Simulation summary

r2SCAN+U gives orthorhombic Na2AlCrF8 [Cmmm] a mh* along a of 33 mₑ. r2SCAN predicts that rhombohedral Mg2NiCr3S8 [R-3m] has an average Mg Bader charge of 1.67 e, an average Ni Bader charge of 0.85 e, an average Cr Bader charge of 1.43 e and an average S Bader charge of -1.06 e. r2SCAN predicts that ScCrPt6 [P4/mmm] has a Drude plasma frequency of 3.58 eV, a root mean square (RMS) electron velocity on the Fermi surface of 2.74 ×10⁵ m/s, a bulk resistivity × electron mean free path of 12.2 ×10⁻¹⁶ Ω m², a smallest intraband plasma frequency of 2.77 eV, a plasma frequency along the direction where it is highest of 3.93 eV and a product of resistivity and electron mean free path along the most favourable axis of 10.2 ×10⁻¹⁶ Ω m². r2SCAN predicts that orthorhombic RuPd3As2 [Ibam] has a per-atom electron population of the occupied Ru(4d) states of 7.3, an occupied Ru 4d band centre relative to EF of -2.76 eV, a per-atom electron population of the occupied Pd(4d) states of 9.2, an occupied Pd 4d band centre relative to EF of -3.02 eV, a per-atom electron population of the occupied As(4s) states of 1.6 and an occupied As 4s band centre relative to EF of -12.14 eV. r2SCAN gives monoclinic HgCrSeO6 [C2] an average atomic basin volume of mercury from Bader analysis of 17.8 Å³, an average atomic basin volume of chromium from Bader analysis of 6.8 Å³, an average atomic basin volume of selenium from Bader analysis of 6.5 Å³ and an average atomic basin volume of oxygen from Bader analysis of 12.3 Å³. r2SCAN+rVV10 shifted to the HSE06 gap gives orthorhombic BaCaCdAs2 [Cmc2_1] a calculated absorption onset relative to the band gap of 0.17 eV, an absorption threshold for vertical transitions at α = 10 μm⁻¹ of 2.28 eV, a direct absorption coefficient at 589 nm of 5.9 per μm and a limiting efficiency of a 0.5-micrometre-thick solar cell based on the direct absorption spectrum of 27.5 %. r2SCAN+rVV10 predicts that monoclinic C16H12Cu2HgI4N2S [C2/c] has a per-atom electron population of the occupied Hg(5d) states of 10, a DOS-weighted average of E − E_VBM over occupied Hg 5d states of -6.63 eV, a per-atom electron population of the occupied C(2p) states of 2.7, a DOS-weighted average of E − E_VBM over occupied C 2p states of -5.71 eV, a per-atom electron population of the occupied S(3p) states of 3.9 and a DOS-weighted average of E − E_VBM over occupied S 3p states of -4.81 eV. r2SCAN+rVV10 predicts that rhombohedral CsRbAuI [R3m] has a formation energy per atom of -0.9 eV per atom.